WTiMo2Te8 (space group Pmm2), at 1 GPa | rVV10 | average volume per atom: 26.2 Å³ per atom
Bi$_2$OTe$_2$ (space group C2/m) | r2SCAN+D3(BJ) | crystal density: 7.825 g/cc | mean NN distance: 2.600 angstrom | cell length a: 12.19 angstrom | cell parameter along the b axis: 4.332 angstrom | unit cell dimension c: 11.41 angstrom | conventional unit-cell parameter β: 103.8 degrees
PbSi6C (space group P3m1) | GFN1-xTB (tight binding) | DOS near E$_F$ (about ±0.2 eV): 0.322 states/eV per atom
Au2AgZn (space group P4/mmm), at 3 GPa | PET-MAD-S 1.6 (machine-learned potential) (remark: without LO-TO splitting) | highest Γ-point phonon frequency: 177 cm-1
AsNbP$_2$Ta$_2$ (space group Amm2), -3% strain applied along the [001] axis | MACE-MPA-0 (machine-learned potential) | average volume per atom: 15.9 Å³ per atom
MgRh$_5$ (space group R32), +2.4% biaxial strain in (0001), no Poisson relaxation | r2SCAN meta-GGA | mean NN distance: 2.672 angstrom | shortest Mg–neighbor distance in the first coordination shell: 2.714 angstrom | maximum first-shell bond length around magnesium: 2.795 angstrom
MnAl (manganese aluminum) (space group Pm-3m), -1% isotropic strain within the (111) plane | DFT-LDA (remark: doubtful) | energy relative to the unstrained structure: 3.008 meV atom⁻¹
AlC$_2$MoNb$_2$ (space group P6$_3$mc) | HSE06 hybrid DFT (remark: doubtful: it includes the strain energy of another functional's geometry) | enthalpy of formation: -0.53 eV atom⁻¹